Simulation summary

We ran r2SCAN on Al2Ga8Zn [No. 12] and found that its resistivity times mean free path along worst axis is 11.1 ×10⁻¹⁶ Ω m².
When MnTiV [No. 74] is calculated with r2SCAN, the resistivity times mean free path along worst axis is 33.4 ×10⁻¹⁶ Ω m² and the spin polarisation of current is -4 %.
When GaNbS2 [P-6m2] is calculated with r2SCAN, the resistivity times mean free path along worst axis is 32.1 ×10⁻¹⁶ Ω m².
When La2Mg4NiPd [No. 38] is calculated with r2SCAN, the resistivity times mean free path along worst axis is 39.6 ×10⁻¹⁶ Ω m².
We ran r2SCAN on CuLa2O6Zn [No. 148] and found that its resistivity times mean free path along worst axis is 52.2 ×10⁻¹⁶ Ω m² and its spin polarisation of current is 100 %.
When Lu3Cu4Si4 [Immm] is calculated with r2SCAN, the resistivity times mean free path along worst axis is 46.7 ×10⁻¹⁶ Ω m².
When Rh3PdGe4 [Pm] is calculated with r2SCAN, the resistivity times mean free path along worst axis is 64.2 ×10⁻¹⁶ Ω m².
We ran r2SCAN+rVV10 on GaNb2Te4 [No. 12] and found that its resistivity times mean free path along worst axis is 84.5 ×10⁻¹⁶ Ω m².
When C3Sn3Ti2Zr4 [No. 15] is calculated with r2SCAN, the resistivity times mean free path along worst axis is 29.8 ×10⁻¹⁶ Ω m².
When Ba3Ca2Au4Zn2 [P-3m1] is calculated with r2SCAN, the resistivity times mean free path along worst axis is 33.1 ×10⁻¹⁶ Ω m².
When Ga3Ir4MgY2 [No. 115] is calculated with r2SCAN, the resistivity times mean free path along worst axis is 21.4 ×10⁻¹⁶ Ω m².
We ran r2SCAN+rVV10 on BiCaIn [No. 62] and found that its resistivity times mean free path along worst axis is 51.8 ×10⁻¹⁶ Ω m².
We ran r2SCAN on Ca5Al2 [R-3m] and found that its resistivity times mean free path along worst axis is 127 ×10⁻¹⁶ Ω m².
We ran r2SCAN on La2MgZn6 [No. 164] and found that its resistivity times mean free path along worst axis is 13.6 ×10⁻¹⁶ Ω m².
We ran r2SCAN+rVV10 on CoGd6Te2 [No. 189] and found that its resistivity times mean free path along worst axis is 47.9 ×10⁻¹⁶ Ω m² and its spin polarisation of current is 31 %.
We ran r2SCAN on BaLaMg17 [No. 160] and found that its resistivity times mean free path along worst axis is 27.7 ×10⁻¹⁶ Ω m².